| Formula | Theory | Remark | log10 k_des (s⁻¹) at 200 °C | log10 k_des (s⁻¹) at 300 °C | log10 k_des (s⁻¹) at 400 °C |
|---|---|---|---|---|---|
| adsorbed cyclo[CH2CH2CH2CH2CHCH] on the Si-terminated Mo3Si(110) surface | detailed balance with unit sticking on rev-vdW-DF2 | this method missed its lab check on binding energies | 10.2 | 11.2 | 11.9 |
| SiI2 surface species on a TaSi2(10-12) slab with silicon termination | detailed balance with unit sticking on rev-vdW-DF2 | this method missed its lab check on binding energies; some starts fell apart, so it may be short-lived | -6.0 | -2.0 | 0.8 |